Formula  Symmetry  Case  Theory  Remark  Result
Al₄AsP₂Sb  P3m1, No. 156  V_Al⁰ center (next to 1 As and 3 Sb), 72-atom simulation cell  r2SCAN meta-GGA  -  average outward relaxation of the first-neighbor shell around the defect -0.333 angstrom; largest displacement of a host atom 0.411 angstrom
BaFLaS₂  P4/nmm, No. 129  (1 0 0) surface, slab thickness = 8.3 Å  MS0  -  CBM depth below vacuum 3.24 eV
ruthenium cobalt silicide (Ru₃Co₅Si₈)  R3, No. 146  Ga_Co center (next to 7 Si), 1 of 10 replaced  DFT (PBEsol)  -  electronic density of states near the Fermi level (within about 0.4 eV) 0.470 states/eV per atom; largest on-site spin moment 0.000 μ_B
iron boride (Fe₅B₂)  Cmmm, No. 65  (1 0 0) surface, slab thickness = 4.3 Å  AM05  -  electronic density of states near the Fermi level (within about 0.2 eV) 1.126 states/eV per atom; DOS spin polarization near E_F -58.18 %; largest on-site spin moment 3.092 μ_B
FeKSSe  P2, No. 3  V_Fe⁰ center (site 1 of 2), 32-atom simulation cell  r2SCAN meta-GGA  -  average outward relaxation of the first-neighbor shell around the defect -0.167 angstrom; largest displacement of a host atom 0.740 angstrom
Ba2Cu2BiS5  C2/m  -  DFT (PBEsol)  -  electronic density of states near the Fermi level (within about 0.2 eV) 0.521 states/eV per atom; G_Hill 26.46 GPa; polycrystalline Young's modulus (Hill) 68.64 GPa; ν_H 0.297; longitudinal wave velocity of the polycrystalline aggregate 4.023 km/s; transverse sound velocity v_t of the polycrystalline aggregate 2.162 km/s
MoAl5  R-3c  Zn substituting for Mo, 12.5% Zn  vdW-DF3-opt1  -  electronic density of states near the Fermi level (within about 0.4 eV) 0.325 states/eV per atom
γ-CuTi-type AgTi  -  Sn_Ag center, 1 of 16 replaced  r2SCAN+SOC  -  electronic density of states near the Fermi level (within about 0.4 eV) 0.552 states/eV per atom
V-Ni-Ga compound VNiGa  P6₃/mmc, No. 194  (112̄0) surface, slab thickness = 8.2 Å  DFT-LDA  doubtful: it includes the strain energy of another functional's geometry  surface formation energy 2.22 J m-2
ZrTiSiGe  Pm  (010) surface, 5.5 Å film  vdW-DF3-opt2  doubtful  electronic density of states near the Fermi level (within about 0.2 eV) 0.429 states/eV per atom
SnGe3Si2N8  C2/m  -  B1WC  -  calculated largest gap near E_F 2.995 eV; calculated gap between the highest occupied and lowest unoccupied levels 2.995 eV
hafnium zirconium nitride (Hf₅ZrN₆)  Cm, No. 8  -  r2SCAN meta-GGA  -  lattice parameter along the a axis 12.16 angstrom; unit cell dimension b 3.151 angstrom; length of lattice vector c 7.707 angstrom
Al₃Ga₂NP₄  Imm2, No. 44  -  GFN1-xTB (tight binding)  -  longitudinal wave velocity of the polycrystalline aggregate 6.406 km/s; transverse sound velocity v_t of the polycrystalline aggregate 3.587 km/s; Debye temperature Θ_D from the average sound velocity 439.2 K
LiO2Cl  P42/ncm  sheet, 2 layers  HSE06+D3  -  mean distance to the closest neighbouring atom 1.654 angstrom; height difference Δz between the highest and lowest atoms 9.077 angstrom; average spacing between neighboring layers 5.279 angstrom
I₂NbSSe  P1̄, No. 2  2D form, layer count 1  r2SCAN+D3(BJ)  -  ionisation energy 5.48 eV
BeGeTe₄Tl₂  I4̄2m, No. 121  (0 0 1) surface, slab thickness = 9.8 Å  HSE06 hybrid DFT  -  surface formation energy 0.46 J m-2